Computed values

monoclinic Hf3N6TiZr2 (space group C2/m) was studied in rSCAN, where its density of states within about 0.4 eV of the Fermi energy equals 0.330 states/eV per atom.

orthorhombic MoN3W2 (space group Imm2) (ordered Imm2 structure with 42% unlike-atom pairs) was studied in LDA, where its density of states within about 0.4 eV of the Fermi energy equals 0.531 states/eV per atom.

hexagonal HfMo2N4Zr (space group P-6m2) ((0001) biaxial strain, ε = +2%) was studied in PBEsol (remark: doubtful: the average over energy may be far from the value at the Fermi level itself, and can even change the other way), where its density of states within about 0.4 eV of the Fermi energy equals 0.326 states/eV per atom.

Within PBE+D3(BJ), monoclinic S3SeSnV (space group P2_1/m) (+0.75% [001] uniaxial strain) is found to have a density of states within about 0.4 eV of the Fermi energy of 0.569 states/eV per atom, a spin polarisation near the Fermi level of 47.23 %, a maximum atom-resolved spin moment of 0.829 Bohr magnetons, a total energy per atom referenced to zero strain of 0.108 meV per atom and a uniaxial stress (tension positive) of 0.189 GPa.

Within LDA, tetragonal CoMnPd (space group I4mm) is found to have a density of states within about 0.4 eV of the Fermi energy of 1.224 states/eV per atom and a maximum atom-resolved spin moment of 2.650 Bohr magnetons.

trigonal C2Nb6O5W (space group P3m1) (in the unit cell of Nb6WC2N5) was studied in revTPSS, where its density of states within about 0.4 eV of the Fermi energy equals 0.397 states/eV per atom.

Within PBEsol, monoclinic AgIn (space group C2/m) is found to have a density of states within about 0.4 eV of the Fermi energy of 0.349 states/eV per atom.

Within r2SCAN, monoclinic Nb2NiSi8Ti5 (space group Pm) is found to have a density of states within about 0.4 eV of the Fermi energy of 0.450 states/eV per atom.

orthorhombic Co5Ge6RuZr (space group Cmm2) ((010) biaxial strain, ε = -3%) was studied in PBEsol, where its density of states within about 0.4 eV of the Fermi energy equals 0.695 states/eV per atom, its total energy per atom referenced to zero strain equals 33.82 meV per atom and its average in-plane stress (tensile positive) equals -14.46 GPa.

orthorhombic ordered TiGe0.5Si1.5 (space group Aem2) (in the unit cell of W2GeSi3) was studied in SCAN, where its density of states within about 0.4 eV of the Fermi energy equals 0.718 states/eV per atom.

Within r²SCAN+D3(BJ), trigonal Nb2SSe7W2 (space group P3m1) (remark: doubtful) is found to have a density of states within about 0.4 eV of the Fermi energy of 0.368 states/eV per atom.

trigonal Ge3Pb (space group P3m1) was studied in PBE, where its density of states within about 0.4 eV of the Fermi energy equals 0.194 states/eV per atom.

breathing pyrochlore Cr4CuGaS8 was studied in PBE (remark: doubtful), where its density of states within about 0.4 eV of the Fermi energy equals 0.111 states/eV per atom and its spin polarisation near the Fermi level equals 41.09 %.

monoclinic C3HfNb2 (space group C2/m) (ordered C2/m structure with 39% unlike-atom pairs) was studied in LDA (VWN), where its density of states within about 0.4 eV of the Fermi energy equals 0.315 states/eV per atom.

hexagonal CP2V4 (space group P-62m) (-1.5% [11-20] uniaxial strain) was studied in PBE, where its density of states within about 0.4 eV of the Fermi energy equals 0.643 states/eV per atom, its total energy per atom referenced to zero strain equals 2.396 meV per atom and its uniaxial stress (tension positive) equals -4.421 GPa.

monoclinic Mn3MoO8 (space group P2/m) ((001) biaxial strain, ε = -2%) was studied in PBE (remark: doubtful), where its density of states within about 0.4 eV of the Fermi energy equals 0.349 states/eV per atom and its spin polarisation near the Fermi level equals -13.36 %.

trigonal AlI3P3Pt4Tl (space group P3m1) (-4.5% [0001] uniaxial strain) was studied in PBE, where its density of states within about 0.4 eV of the Fermi energy equals 0.403 states/eV per atom.

tetragonal AlO4V2 (space group I4_1/amd) was studied in PBEsol (remark: doubtful), where its density of states within about 0.4 eV of the Fermi energy equals 0.393 states/eV per atom.

Within TPSS, monoclinic ordered Hf0.5Ti0.5N (space group C2/m) (ordered R-3m structure) is found to have a density of states within about 0.4 eV of the Fermi energy of 0.396 states/eV per atom.

monoclinic MoN2Ti (space group Cc) was studied in PW91, where its density of states within about 0.4 eV of the Fermi energy equals 0.397 states/eV per atom.

TaNbSe5 (space group Imma) was studied in PBEsol, where its density of states within about 0.4 eV of the Fermi energy equals 0.479 states/eV per atom.

Within rev-vdW-DF2, monoclinic HfSe8Ta2Zr (space group P2/m) ((001) biaxial strain, ε = +3%) is found to have a density of states within about 0.4 eV of the Fermi energy of 0.462 states/eV per atom, a total energy per atom referenced to zero strain of 18.00 meV per atom and an average in-plane stress (tensile positive) of 3.950 GPa.

tetragonal AsFeMn (space group P4/nmm) was studied in PBE, where its density of states within about 0.4 eV of the Fermi energy equals 0.758 states/eV per atom and its maximum atom-resolved spin moment equals 3.040 Bohr magnetons. Experimentally, AsFeMn (P4/nmm) has an ordered moment of 3.6 μB (Cu2Sb type, for Mn, M(II) site, mainly Mn).

Within PBE+D3(BJ), monoclinic GaMg10Tl (space group C2) is found to have a density of states within about 0.4 eV of the Fermi energy of 0.343 states/eV per atom.